HSE06 on r2SCAN+rVV10 geometries predicts that a free-standing (111) film of 2 cation layers cut from polar orthorhombic (Pca21) ZrO2 (polar axis c, with 4 H2O taken up on each face per 46 Å² cell) (remark: not checked against measurements) has an energy of the crystal that it was cut from relative to the bulk monoclinic (P21/c) phase of 62.7 meV per cation.